First-principles data

β-Si3N4(10-10) surface with 4.5 NH2 and 4.5 NH groups per nm², O atom (bonded to N of the surface) of reacted O2 (split into O (on Si) and H2NO (with NH2 from the slab, with no bond to the surface)), surface concentration Γ = 0.76 nm⁻² by r²SCAN+rVV10 (remark: other products may be lower) → adsorbate–surface O–N bond length 1.24 angstrom, vertical position with respect to the top non-H surface atom prior to adsorption 0.5 angstrom